First-principles data

[r2SCAN meta-GGA] PdSi [Pnma], off-center O on Pd's site (remark: not checked against measurements): formation energy above that of the most favorable O site, at the Pd-rich extreme where the formation energy of a native defect falls to zero = 0.35 eV, formation energy above that of the most favorable O site, at the Si-rich extreme where the formation energy of a native defect falls to zero = 0.00 eV, defect formation energy relative to the lowest-energy O site, with chemical potentials halfway between their extremes = 0.00 eV